Computed values

Crystal; Symmetry; Method; Remark; Result
Cu6DyO8Cl; Fm-3m, No. 225; HSE06; 4f levels left out; calculated electronic band gap 0.00 eV
FeSrN3; Cmcm, No. 63; r2SCAN shifted to the HSE06 gap; -; "long-wavelength refractive index 3.12; electronic part of the relative permittivity (εel) 9.73; index of refraction at 589 nm 4.10; long-wavelength birefringence 0.742; birefringence at a wavelength of 589 nm 2.218; absorption threshold for vertical transitions at α = 1 μm⁻¹ 1.71 eV"
Al2Zn9Y; I41/amd, No. 141; r2SCAN; -; "width of the hyperbolic frequency range 0.00 eV; average interband dielectric loss factor ε″ over the 800–2500 nm band 78"
Ir2ZrHfSr; I-4m2, No. 119; r2SCAN; -; Fermi-level density of states g(EF) in the presence of SOC 0.64 per eV per atom